DFT results

We ran HSE06+SOC on electrons in K2ZrGe2O7 [C2/c] and found that its thermoelectric power at room temperature and a carrier density of 1e+18 cm⁻³ is -400 uV/K, its thermoelectric power at room temperature and a carrier density of 1e+19 cm⁻³ is -210 uV/K, its thermoelectric power at room temperature and a carrier density of 1e+20 cm⁻³ is -67 uV/K and its thermoelectric power at room temperature and a carrier density of 1e+21 cm⁻³ is -36 uV/K.
When hole transport in MgCu$_4$Sn [F-43m] is calculated with HSE06+SOC, the thermoelectric power at room temperature and a carrier density of 1e+18 cm⁻³ is 6 uV/K, the thermoelectric power at room temperature and a carrier density of 1e+19 cm⁻³ is 6 uV/K, the thermoelectric power at room temperature and a carrier density of 1e+20 cm⁻³ is 6 uV/K and the thermoelectric power at room temperature and a carrier density of 1e+21 cm⁻³ is 8 uV/K.
When electrons in Bi5CuS8 [C2] is calculated with r²SCAN+SOC (remark: The undoped crystal's own electrons and holes change the coefficient by 10 μV/K or more up to 10¹⁹ per cm³ at 300 K, up to 10²⁰ at 600 K and up to 10²⁰ at 900 K, and the second set's often at heavier doping and lower temperature too. Those values hang on the overlap, and on giving electrons and holes the same relaxation time. r2SCAN can close a real gap. HSE06 gives these bands a gap of 0.32 eV), the thermoelectric power at room temperature and a carrier density of 1e+18 cm⁻³ is -27 uV/K, the thermoelectric power at room temperature and a carrier density of 1e+19 cm⁻³ is -53 uV/K and the thermoelectric power at room temperature and a carrier density of 1e+20 cm⁻³ is -61 uV/K.
We ran HSE06+SOC on CB electrons in SrAs [P-62m] and found that its thermoelectric power at room temperature and a carrier density of 1e+18 cm⁻³ is -384 uV/K, its thermoelectric power at room temperature and a carrier density of 1e+19 cm⁻³ is -198 uV/K, its thermoelectric power at room temperature and a carrier density of 1e+20 cm⁻³ is -73 uV/K and its thermoelectric power at room temperature and a carrier density of 1e+21 cm⁻³ is -34 uV/K.
When CB electrons in olivine LiInGeO$_4$ is calculated with r²SCAN+SOC, the thermoelectric power at room temperature and a carrier density of 1e+18 cm⁻³ is -356 uV/K, the thermoelectric power at room temperature and a carrier density of 1e+19 cm⁻³ is -171 uV/K and the thermoelectric power at room temperature and a carrier density of 1e+20 cm⁻³ is -48 uV/K.
We ran HSE06+SOC on hole transport in Ca$_2$TiO$_4$ [Pnma] and found that its thermoelectric power at room temperature and a carrier density of 1e+18 cm⁻³ is 688 uV/K, its thermoelectric power at room temperature and a carrier density of 1e+19 cm⁻³ is 489 uV/K, its thermoelectric power at room temperature and a carrier density of 1e+20 cm⁻³ is 291 uV/K and its thermoelectric power at room temperature and a carrier density of 1e+21 cm⁻³ is 100 uV/K.
We ran r²SCAN+SOC on CB electrons in double perovskite Sr$_2$NdTaO$_6$ and found that its thermoelectric power at room temperature and a carrier density of 1e+18 cm⁻³ is -467 uV/K, its thermoelectric power at room temperature and a carrier density of 1e+19 cm⁻³ is -273 uV/K, its thermoelectric power at room temperature and a carrier density of 1e+20 cm⁻³ is -121 uV/K and its thermoelectric power at room temperature and a carrier density of 1e+21 cm⁻³ is -82 uV/K.
When holes in CaIn2S4 [Cccm] is calculated with HSE06+SOC, the thermoelectric power at room temperature and a carrier density of 1e+18 cm⁻³ is 568 uV/K, the thermoelectric power at room temperature and a carrier density of 1e+19 cm⁻³ is 373 uV/K, the thermoelectric power at room temperature and a carrier density of 1e+20 cm⁻³ is 195 uV/K and the thermoelectric power at room temperature and a carrier density of 1e+21 cm⁻³ is 56 uV/K.
When CB electrons in Ba$_2$NiPtO$_6$ [P-3m1] is calculated with r²SCAN+U+SOC (remark: The undoped crystal's own electrons and holes change the coefficient by 10 μV/K or more up to 10¹⁸ per cm³ at 900 K, and the second set's often at heavier doping and lower temperature too. Those values hang on the gap, and on giving electrons and holes the same relaxation time. HSE06 gives these bands a gap of 2.47 eV), the thermoelectric power at room temperature and a carrier density of 1e+18 cm⁻³ is -678 uV/K, the thermoelectric power at room temperature and a carrier density of 1e+19 cm⁻³ is -480 uV/K, the thermoelectric power at room temperature and a carrier density of 1e+20 cm⁻³ is -284 uV/K and the thermoelectric power at room temperature and a carrier density of 1e+21 cm⁻³ is -105 uV/K.
We ran HSE06+SOC on hole transport in AlF$_3$ [Im-3] (remark: The holes are so heavy that they may hop rather than move in bands, which the calculation assumes) and found that its thermoelectric power at room temperature and a carrier density of 1e+18 cm⁻³ is 818 uV/K, its thermoelectric power at room temperature and a carrier density of 1e+19 cm⁻³ is 620 uV/K, its thermoelectric power at room temperature and a carrier density of 1e+20 cm⁻³ is 422 uV/K and its thermoelectric power at room temperature and a carrier density of 1e+21 cm⁻³ is 229 uV/K.
We ran HSE06+SOC on CB electrons in Rb$_2$PtTe$_2$ [Immm] and found that its thermoelectric power at room temperature and a carrier density of 1e+18 cm⁻³ is -574 uV/K, its thermoelectric power at room temperature and a carrier density of 1e+19 cm⁻³ is -377 uV/K, its thermoelectric power at room temperature and a carrier density of 1e+20 cm⁻³ is -188 uV/K and its thermoelectric power at room temperature and a carrier density of 1e+21 cm⁻³ is -39 uV/K.
When electrons in CaInAlF6 [P312] is calculated with r²SCAN+SOC, the thermoelectric power at room temperature and a carrier density of 1e+18 cm⁻³ is -589 uV/K, the thermoelectric power at room temperature and a carrier density of 1e+19 cm⁻³ is -391 uV/K, the thermoelectric power at room temperature and a carrier density of 1e+20 cm⁻³ is -202 uV/K and the thermoelectric power at room temperature and a carrier density of 1e+21 cm⁻³ is -61 uV/K.